Computed values

r2SCAN predicts that scandium tin carbide (Sc<sub>6</sub>Sn<sub>2</sub>C) [Fm-3m, no. 225] has an intrinsic resistivity at 300 K of 52.5 μΩ-cm. PBEsol predicts that LuRuSn intermetallic [P4/nmm, no. 129] has an intrinsic resistivity at 300 K of 31.6 μΩ-cm.